DFT results

Q: What does r2SCAN+U+rVV10 give for NdMnO3 (space group Pnma)?
A: The energy of formation is -2.99 eV per atom.

Task: estimate the r2SCAN+U result for monoclinic Li3Fe2O5 (space group C2/m).
Answer: volume 8.7 Å³ per atom

Task: estimate the r2SCAN meta-GGA result for tetragonal ZnMn2Te4 (space group I-4).
Answer: volume 30.9 Å³ per atom

Q: What does r2SCAN+U give for monoclinic LiNi2MnO4 (space group P2/c)?
A: The density is 5.60 g/cm³ and the energy above competing phases is 57 meV/atom.